Calculated properties

PBEsol run on a-SiO2 (4.1 OH/nm²), band of the antisymmetric C-H stretch of CH3 bonded to C (2 modes per cell) at the reacting site after the step (O)2Hf(NEtMe)2* + H2O → (O)2Hf(NEtMe)(OH)* + HNEtMe (earlier: Hf(NEtMe)4 binds at O-H and loses NEtMe as HNEtMe, then the grafted group loses NEtMe as HNEtMe to another O-H), 1.5 nm² surface cell (remark: one small patch, and a learned potential made the glass; the product may have lower forms) finished: average bond length for the stretching mode = 1.103 Å